Calculated properties

Task: estimate the r2SCAN+rVV10 result for TiMoS3Se (Cm).
Answer: formation enthalpy -1.1 eV/atom

Task: estimate the hybrid DFT (HSE06) result for NbTi5C6 (P-3m1).
Answer: formation enthalpy -1.0 eV/atom